Calculated properties

Ti-Nb-Ru-Al compound TiNbRuAl$_{5}$ (space group P4/mmm) by SOGGA -> mean density of states in a window of roughly ±0.4 eV centred on E$_{F}$ 0.646 states/eV per atom
NbTi$_{3}$O$_{8}$ (niobium titanium oxide) (space group Cm) by WC -> mean density of states in a window of roughly ±0.4 eV centred on E$_{F}$ 0.545 states/eV per atom
In$_{2}$GaPAs$_{2}$ (space group P1), Si$_{P}$ center, 1 of 6 replaced by r2SCAN+SOC (remark: doubtful: it includes the strain energy of another functional's geometry) -> substitutional energy 1.78 eV
Rb$_{2}$GeClI$_{2}$Br (space group Immm) by r2SCAN meta-GGA -> formation energy -1.44 eV/atom
Ir-Co-Ni compound IrCo$_{2}$Ni (space group P4/mmm), Mn$_{Co}$ center, doped with 25% manganese by OFR2 -> mean density of states in a window of roughly ±0.4 eV centred on E$_{F}$ 1.165 states/eV per atom, spin polarization near E$_{F}$ -2.83 %, total spin magnetic moment of the cell 9.495 Bohr magnetons, max. atomic spin moment m$_{s}$ 2.988 Bohr magnetons
CrTaC$_{2}$ (chromium tantalum carbide) (space group R$\bar{3}$m), Mn$_{Cr}$ center, doped with 25% manganese by PBEsol+SOC -> mean density of states in a window of roughly ±0.4 eV centred on E$_{F}$ 0.514 states/eV per atom, total spin magnetic moment of the cell 6.578 Bohr magnetons, max. atomic spin moment m$_{s}$ 2.001 Bohr magnetons, largest orbital moment magnitude on any atom 0.017 Bohr magnetons
Ba$_{2}$Zn$_{2}$PAsO (space group Cm), (0 1 0)-oriented surface, 6.1 Å thin film by GAM -> conduction band minimum below the vacuum level 2.88 eV
HfCo2Ga (space group P4/mmm) by DFT (PBEsol) (remark: doubtful: the average over energy may be far from the value at the Fermi level itself, and can even change the other way) -> mean density of states in a window of roughly ±0.4 eV centred on E$_{F}$ 0.730 states/eV per atom
Al$_{8}$N$_{7}$P (space group Cm), Si$_{N}$ center (site 1 of 7), 1 of 14 replaced by HSE06 hybrid DFT -> calculated maximum gap around the Fermi energy 0.776 eV, calculated occupied-unoccupied gap 0.776 eV, total spin magnetic moment of the cell 1 Bohr magnetons, max. atomic spin moment m$_{s}$ 0.181 Bohr magnetons
Y$_{4}$Hf$_{2}$As$_{5}$P (space group Cm) by BEEF-vdW -> calculated band-gap energy 0.00 eV
kesterite Cu$_{2}$ZnSnSe$_{4}$ (space group I$\bar{4}$), S$_{Se}$ center, 1 of 20 replaced by MACE-MPA-0 (machine-learned potential) -> substitutional energy -0.09 eV
Cu-Al compound Cu$_{6}$Al (space group R$\bar{3}$m), (11$\bar{2}$0)-oriented surface, 6.5 Å thin film by r2SCAN meta-GGA (remark: doubtful) -> mean density of states in a window of roughly ±0.2 eV centred on E$_{F}$ 0.191 states/eV per atom